[r2SCAN+rVV10] metastudtite UO₂(O₂)·2H₂O: enthalpy of formation = -1.73 eV/atom; vs expt.: formation enthalpy = -1825 kJ/mol for UO4(H2O)2 (298.15 K)